Calculated properties

C₈H₉FN₂O₃ in P1̄; r2SCAN+D4 (remark: doubtful); direction-averaged hole mass mh (harmonic mean): 2.850 m0
β-V₂O₅ in P2₁/m, -1% biaxial strain in the (001) plane; rev-vdW-DF2 (remark: doubtful); direction-averaged hole mass mh (harmonic mean): 2.752 m0